Simulation summary

Formula; Space group; Case; Theory; Remark; Result
4H-silicon carbide; -; S-on-Si substitution, on the quasi-cubic site of Si, net spin 0 μB at charge +2 and 1 μB at charge +1; HISS; "the same atoms are lower as another defect; such values missed their lab check"; "energy released on relaxing charge state +2 from the equilibrium geometry of charge state +1 to its own 1.50 eV; S (q = +2, from the q = +1 geometry) 20; effective phonon energy ħΩ in charge state +2, along the +2/+1 configuration coordinate 75 meV; effective phonon energy ħΩ in charge state +1, along the +2/+1 configuration coordinate 48 meV; emission bandwidth at 0 K for hole capture by a center of charge +1 0.53 eV"
disilicon dinitride oxide; #36; F–vacancy defect pair (F_O–v_Si), in its lowest form at each charge; r2SCAN; not checked against measurements; "ΔV_rel (q = -2, E_F = E_V) 8.9 Å3; relaxation volume ΔV_rel of the -2 charge state, Fermi energy at the conduction band edge -12.4 Å3"
one Ru atom on free-standing pristine monolayer 1H-MoS2, at 2% biaxial tension; -; where it lands, in a periodic sheet of 81 atoms; r²SCAN+rVV10; -; "E_HOMO − E_vac (atom side) -5.27 eV; E_LUMO − E_vac (atom side) -4.63 eV"
clean W(110) surface; -; C atom (bonded to 2 H, C and S) of intact adsorbed EtSH, coverage 0.88 per nm²; PBEsol ΔSCF on r²SCAN+rVV10 geometries; "not checked against measurements; at best metastable, as a reacted form is lower"; core-level C 1s binding-energy shift (relative to C bonded to 2 H, C and S in gaseous EtSH, after adding the adsorbate-free surface's work function) -1.59 eV
the reaction MoO2(CH3)I* → MoO2I* + CH3* on Mo(110); -; -; optB88-vdW//rev-vdW-DF2; "this method puts whole depositions too far uphill; a bond is so stretched that an adsorbate may be little more than its pieces"; reaction energy at infinite separation of the adsorbed species -0.58 eV
reaction Rh(C2H4)2(Cp)* → Rh(C2H4)(Cp)* + C2H4* on Rh(111) precovered with 5.1 H per nm²; -; 1.57 nm² cell; RPBE//rev-vdW-DF2; "a lower path, on which other bonds change too, may exist; only an estimate, as no saddle converged"; transition-state energy relative to that on the clean surface, both referenced to the gas phase -0.45 eV
wurtzite Al₀.₆₇Sc₀.₃₃N(0001) film sandwiched between two Pt(111) electrodes under short-circuit boundary conditions; -; 10 cation planes thick, ordered alloy with zigzag chains of the rarer cation, fcc Pt strained to fit the film, abrupt single-domain model, at the interface that the polarization points away from; r²SCAN+rVV10; not checked against measurements; "film–electrode spacing, measured from the outermost cations to the first electrode plane 2.57 Å; buckling of the interfacial electrode plane 0.39 Å; σ_Bader (electrode half next to the interface) 0.65 e/nm²; mean Bader charge q_Bader of the film's outermost N -1.82 e; maximum height of the film's N atoms above its outermost cation plane 0.50 Å"
amorphous In-Ga-Zn-O (In:Ga:Zn = 2:1:1); -; 18 Ga atoms, defect-free, quenched sample 1; r2SCAN; "not checked against measurements; a learned potential made the glass"; "SD over atoms of the Ga 1s chemical shift (initial state) 0.21 eV; minimum initial-state ΔBE(Ga 1s) referenced to the average BE -0.43 eV; initial-state E_B,max − ⟨E_B⟩ for the Ga 1s level of these atoms 0.34 eV"